DFT results

r2SCAN+U run on Mn2SbO6 (P42/mnm) finished: transport spin polarization for the optimal current direction = 0.0 %, maximal altermagnetic spin-splitting energy = 0.00 eV, average altermagnetic spin splitting = 0.000 eV, energy by which the lowest altermagnetic ordering is favored over its best non-AM competitor = -30.5 meV per magnetic atom
r²SCAN run on KCuCr2Se4 (C2) finished: transport spin polarization for the optimal current direction = 0.0 %, maximal altermagnetic spin-splitting energy = 0.00 eV, average altermagnetic spin splitting = 0.000 eV, energy by which the lowest altermagnetic ordering is favored over its best non-AM competitor = -3.2 meV per magnetic atom
r²SCAN run on tetragonal LiMnP (P4/nmm) finished: transport spin polarization for the optimal current direction = 0.0 %, maximal altermagnetic spin-splitting energy = 0.00 eV, average altermagnetic spin splitting = 0.000 eV
r2SCAN+U run on orthorhombic MoPO4 (Cmcm) finished: transport spin polarization for the optimal current direction = 0.0 %, maximal altermagnetic spin-splitting energy = 0.00 eV, average altermagnetic spin splitting = 0.000 eV, energy by which the lowest altermagnetic ordering is favored over its best non-AM competitor = -1.9 meV per magnetic atom
r2SCAN+U run on CrTiCl2F4 (C2/c) finished: transport spin polarization for the optimal current direction = 0.0 %, maximal altermagnetic spin-splitting energy = 0.00 eV, average altermagnetic spin splitting = 0.000 eV
r2SCAN+U run on RbFe(SeO3)(SeO4) (R-3m) finished: transport spin polarization for the optimal current direction = 0.0 %, maximal altermagnetic spin-splitting energy = 0.00 eV, average altermagnetic spin splitting = 0.000 eV
r2SCAN+rVV10 run on monoclinic TaBr2F2 (Pc) finished: transport spin polarization for the optimal current direction = 0.0 %, maximal altermagnetic spin-splitting energy = 0.00 eV, average altermagnetic spin splitting = 0.000 eV, energy by which the lowest altermagnetic ordering is favored over its best non-AM competitor = -12.0 meV per magnetic atom
r2SCAN+U run on tetragonal nickel niobate (P4_2/mnm) finished: transport spin polarization for the optimal current direction = 0.0 %, maximal altermagnetic spin-splitting energy = 0.00 eV, average altermagnetic spin splitting = 0.000 eV, energy by which the lowest altermagnetic ordering is favored over its best non-AM competitor = -4.4 meV per magnetic atom
r²SCAN run on Fe2TaTe4 (P-42m) finished: transport spin polarization for the optimal current direction = 0.0 %, maximal altermagnetic spin-splitting energy = 0.00 eV, average altermagnetic spin splitting = 0.000 eV, energy by which the lowest altermagnetic ordering is favored over its best non-AM competitor = -1.9 meV per magnetic atom
r²SCAN run on orthorhombic RbFe2S3 (Cmcm) finished: transport spin polarization for the optimal current direction = 0.0 %, maximal altermagnetic spin-splitting energy = 0.00 eV, average altermagnetic spin splitting = 0.000 eV, energy by which the lowest altermagnetic ordering is favored over its best non-AM competitor = -2.4 meV per magnetic atom
r2SCAN+rVV10 run on tetragonal Rb2TaCl6 (I4/mmm) finished: transport spin polarization for the optimal current direction = 0.0 %, maximal altermagnetic spin-splitting energy = 0.00 eV, average altermagnetic spin splitting = 0.000 eV
r²SCAN run on monoclinic CuMnF4 (Cc) finished: transport spin polarization for the optimal current direction = 0.0 %, maximal altermagnetic spin-splitting energy = 0.00 eV, average altermagnetic spin splitting = 0.000 eV, energy by which the lowest altermagnetic ordering is favored over its best non-AM competitor = -6.1 meV per magnetic atom